Simulation summary

| formula | symmetry | case | method | remark | substitution energy E_sub [eV] |
|---|---|---|---|---|---|
| Ga5In2As2Sb5 | Imm2 | Te_As center, 1/4 substitution | vdW-DF3-opt2 | doubtful: it includes the strain energy of another functional's geometry | 0.14 |
| Zn2AgZr | Fm-3m | Al_Zn center, 1/16 substitution | DFT-HSE06 | - | 0.00 |
| InBi3Se6 | Cmc21 | Ga_In center, 1/4 substitution | r²SCAN+D3(BJ)-ATM | - | -0.07 |
| Al4CaSrO8 | Imm2 | N_O center (site 1 of 3), 1/24 substitution | DFT-r2SCAN | - | 5.47 |
| W3NbCN3 | P-6m2 | Sb_W center, 1/9 substitution | DFT-HSE06 | - | 4.64 |
| CoTi4 | I4/m | Fe_Co center, 1/5 substitution | AM05 | doubtful: it includes the strain energy of another functional's geometry | 0.04 |
| ferroelectric TaLiO3 | R3c | Nb_Li center, 1/8 substitution | r²SCAN+D3(BJ) | - | 3.52 |
| TiRb2F5 | P4/mmm | Ru_Ti center, 1/4 substitution | WC | - | 6.42 |
| LN-type SnZnO3 | - | W_Zn center, 1/8 substitution | DFT-HSE06 | doubtful: it includes the strain energy of another functional's geometry | 3.02 |
| NbSnPtS6 | P3m1 | Cr substituting for Pt, 1 in 4 | MACE-MPA-0 (machine-learned potential) | doubtful: it includes the strain energy of another functional's geometry | -0.02 |
| SnZnCu2O4 | Pmm2 | Mg_Cu center (site 1 of 2), 1/8 substitution | SevenNet-l3i5 (machine-learned potential) | doubtful: it includes the strain energy of another functional's geometry | -3.56 |
| Ga6N3As2Sb | Cm | Fe substituting for Ga (site 4 of 6), 1 in 18 | DFT-HSE06 | doubtful: it includes the strain energy of another functional's geometry | -0.44 |